Computed values

AgZn2Ga (R3m) by PET-MAD-S 1.6 (machine-learned potential) => elastic constant C44 27.03 GPa, Poisson's ratio from the Hill-averaged bulk and shear moduli 0.389, longitudinal sound speed in the polycrystalline material 3.619 km/s, speed of sound (shear waves, polycrystal) 1.543 km/s, θD from elastic constants 207.1 K
LiInTe2 (P-3m1) by MACE-MPA-0 (machine-learned potential) => elastic constant C44 10.65 GPa, Poisson's ratio from the Hill-averaged bulk and shear moduli 0.333, longitudinal sound speed in the polycrystalline material 2.863 km/s, speed of sound (shear waves, polycrystal) 1.434 km/s, θD from elastic constants 159.0 K
TiAu4Al3 (P4/mmm) by PET-OMat-S (machine-learned potential) => elastic constant C44 35.01 GPa, Poisson's ratio from the Hill-averaged bulk and shear moduli 0.411, longitudinal sound speed in the polycrystalline material 3.665 km/s, speed of sound (shear waves, polycrystal) 1.427 km/s, θD from elastic constants 188.6 K
La2Cu2GeZn (P-6m2) by PET-OMat-S (machine-learned potential) (remark: doubtful: the cell is unstable against strain in DFT) => elastic constant C44 10.68 GPa, Poisson's ratio from the Hill-averaged bulk and shear moduli 0.373, longitudinal sound speed in the polycrystalline material 3.642 km/s, speed of sound (shear waves, polycrystal) 1.638 km/s, θD from elastic constants 195.6 K
Ga5P2As2Sb (R3m) by PET-MAD-S 1.6 (machine-learned potential) => elastic constant C44 37.14 GPa, Poisson's ratio from the Hill-averaged bulk and shear moduli 0.239, Vickers hardness predicted by an empirical model 6.154 GPa, longitudinal sound speed in the polycrystalline material 4.902 km/s, speed of sound (shear waves, polycrystal) 2.869 km/s, θD from elastic constants 333.6 K
Cs3BO3 (cesium orthoborate) (P63/m) by MACE-MPA-0+D3(BJ) (machine-learned potential) => elastic constant C44 7.04 GPa, Poisson's ratio from the Hill-averaged bulk and shear moduli 0.274, longitudinal sound speed in the polycrystalline material 2.431 km/s, speed of sound (shear waves, polycrystal) 1.356 km/s, θD from elastic constants 146.4 K
Ag2NiCu (P4/mmm) by PET-OMat-S (machine-learned potential) => elastic constant C44 69.34 GPa, Poisson's ratio from the Hill-averaged bulk and shear moduli 0.367, longitudinal sound speed in the polycrystalline material 4.165 km/s, speed of sound (shear waves, polycrystal) 1.910 km/s, θD from elastic constants 263.3 K
Li2MgCdSb2 (P-4m2) by PET-MAD-S 1.6+D3(BJ) (machine-learned potential) => elastic constant C44 33.72 GPa, Poisson's ratio from the Hill-averaged bulk and shear moduli 0.221, longitudinal sound speed in the polycrystalline material 4.177 km/s, speed of sound (shear waves, polycrystal) 2.501 km/s, θD from elastic constants 285.9 K
Sr3Ti2ZrO9 (P-3m1) by rigid-ion Morse (force field) => elastic constant C44 88.11 GPa, Poisson's ratio from the Hill-averaged bulk and shear moduli 0.270, longitudinal sound speed in the polycrystalline material 7.557 km/s, speed of sound (shear waves, polycrystal) 4.241 km/s, θD from elastic constants 600.7 K
Cd4SnSe2Te3 (R3m) by PET-OMAD-S (machine-learned potential) => elastic constant C44 28.49 GPa, Poisson's ratio from the Hill-averaged bulk and shear moduli 0.319, longitudinal sound speed in the polycrystalline material 3.453 km/s, speed of sound (shear waves, polycrystal) 1.779 km/s, θD from elastic constants 201.0 K
HgZn3Se3Te (P3m1) by DFT-PBEsol => elastic constant C44 17.01 GPa, Poisson's ratio from the Hill-averaged bulk and shear moduli 0.334, longitudinal sound speed in the polycrystalline material 3.624 km/s, speed of sound (shear waves, polycrystal) 1.809 km/s, θD from elastic constants 206.2 K
Hf4Cr (I4/m) by PET-OMat-S (machine-learned potential) => elastic constant C44 26.29 GPa, Poisson's ratio from the Hill-averaged bulk and shear moduli 0.384, longitudinal sound speed in the polycrystalline material 3.243 km/s, speed of sound (shear waves, polycrystal) 1.409 km/s, θD from elastic constants 174.1 K
ZrAuZn2 (F-43m) by DFT-PBEsol => elastic constant C44 46.49 GPa, ħω_p (directional average) 5.105 eV, ρ0λ averaged over transport directions 13.37 10⁻¹⁶ Ω m², Poisson's ratio from the Hill-averaged bulk and shear moduli 0.407, longitudinal sound speed in the polycrystalline material 3.996 km/s, speed of sound (shear waves, polycrystal) 1.581 km/s
Heusler HfPd2In by DFT-PBEsol => elastic constant C44 75.26 GPa, Poisson's ratio from the Hill-averaged bulk and shear moduli 0.387
CoIr5 (P4/mmm) by MACE-MPA-0 (machine-learned potential) => elastic constant C44 227.5 GPa, Poisson's ratio from the Hill-averaged bulk and shear moduli 0.265, longitudinal sound speed in the polycrystalline material 5.566 km/s, speed of sound (shear waves, polycrystal) 3.150 km/s, θD from elastic constants 433.4 K
SrIrGa3 (I4mm) by SevenNet-l3i5 (machine-learned potential) => elastic constant C44 13.67 GPa, Poisson's ratio from the Hill-averaged bulk and shear moduli 0.386, longitudinal sound speed in the polycrystalline material 3.197 km/s, speed of sound (shear waves, polycrystal) 1.378 km/s, θD from elastic constants 166.7 K